Computed values

At the r²SCAN level, a monoclinic Ca₂Pt₂Ge(1 0 1) slab (C2/c) shows a surface formation energy of 0.95 J m⁻².

At the r2SCAN+U level, a monoclinic MgNiP₂O₇(1 1 0) slab (C2) shows a surface formation energy of 0.60 J m⁻².

According to r²SCAN, a hexagonal Ca₂RhAl₃(101̄2) slab (P6₃/mmc) has a surface formation energy of 1.17 J m⁻².

According to r2SCAN+rVV10, a rhombohedral ScInTe₃(011̄2) slab (R3c) has a surface formation energy of 0.39 J m⁻².

At the r2SCAN+rVV10 level, a tetragonal La₅SbTe₃I(0 0 1) slab (I4mm) shows a surface formation energy of 0.48 J m⁻².

According to r²SCAN, a tetragonal Pd₅Ag₂Sb(1 1 6) slab (I4/mmm) has a surface formation energy of 1.26 J m⁻².

At the r²SCAN level, the (100) surface of AgCr2Se4 (Fd-3m) shows a surface formation energy of 0.61 J m⁻².

At the r²SCAN level, the (010) surface of NbVO5 (Cc) shows a surface formation energy of 0.92 J m⁻².

According to r2SCAN+rVV10, the (010) surface of Rb2Li2GeO4 (P-1) has a surface formation energy of 0.61 J m⁻².

At the r2SCAN+rVV10 level, a tetragonal In₃SbSe₂(1 1 0) slab (I4/mmm) shows a surface formation energy of 0.42 J m⁻².

At the r2SCAN+rVV10 level, the (101) surface of Mg2CdZn2Te5 (I-4m2) shows a surface formation energy of 0.49 J m⁻².

According to r²SCAN, an orthorhombic Cd₂SiO₅(2 1 1) slab (Imm2) (remark: may be polar) has a surface formation energy of 0.89 J m⁻².

According to r²SCAN, a cubic Cs₁₂Rb₃Au₄(2 1 0) slab (Im3̄m) has a surface formation energy of 0.11 J m⁻².

At the r2SCAN+rVV10 level, an orthorhombic InSbSe₃(0 0 1) slab (Pnma) shows a surface formation energy of 0.19 J m⁻².

At the r²SCAN level, a rhombohedral ordered Mg₀.₅Cd₀.₅Te(011̄8) slab (R3m) shows a surface formation energy of 0.33 J m⁻².

At the r²SCAN level, a tetragonal MoNi₅Cu₂(1 1 6) slab (I4/mmm) (NM calculation) shows a surface formation energy of 2.26 J m⁻².

At the r2SCAN+rVV10 level, a monoclinic Ba₅Bi₂O₂(1 0 1) slab (Cc) shows a surface formation energy of 0.61 J m⁻².

At the r²SCAN level, a tetragonal Pt₂In(1 1 6) slab (I4₁/amd) shows a surface formation energy of 1.22 J m⁻².

According to r²SCAN, a tetragonal AgZn₂InSe₄(0 0 1) slab (I4̄2m) has a surface formation energy of 0.46 J m⁻².

According to r²SCAN, the (100) surface of Er3Co2Ge4 (C2/m) has a surface formation energy of 1.37 J m⁻².

According to r2SCAN+rVV10, the (103) surface of Ag2CdGeS4 (I-4) has a surface formation energy of 0.61 J m⁻².

According to r²SCAN, an orthorhombic Fe₂Sc₂Te₅(0 2 1) slab (Cmc2₁) has a surface formation energy of 0.24 J m⁻².

According to r²SCAN, a tetragonal Sc₂IrO₆(1 1 0) slab (P4₂/mnm) has a surface formation energy of 0.98 J m⁻².

According to r2SCAN+rVV10, a delta-Sb₂Te(0001) slab has a surface formation energy of 0.21 J m⁻².

At the r²SCAN level, a triclinic NaGeTe₂(0 1 1) slab (P1̄) shows a surface formation energy of 0.20 J m⁻².

According to r²SCAN, the (001) surface of AsTeSe2 (P1) (remark: perhaps lowered by a distortion) has a surface formation energy of 0.10 J m⁻².

At the r²SCAN level, a tetragonal AgCu₂AsTe₄(1 1 4) slab (I4̄2m) shows a surface formation energy of 0.33 J m⁻².

According to r²SCAN, a tetragonal ordered Mg₂In₂.₅Al₀.₅(1 2 1) slab (P4/m) has a surface formation energy of 0.49 J m⁻².

According to r²SCAN, an orthorhombic La₂Au₃In₅(0 1 0) slab (Cmc2₁) has a surface formation energy of 0.78 J m⁻².

At the r²SCAN level, a tetragonal Mn₂Al(1 0 3) slab (I4/mmm) shows a surface formation energy of 1.51 J m⁻².

At the r²SCAN level, a CaCu5-type lanthanum pentanickel(213̄0) slab shows a surface formation energy of 1.91 J m⁻².

According to r2SCAN+rVV10, the (101) surface of Sc3AuO (I4/mcm) has a surface formation energy of 1.91 J m⁻².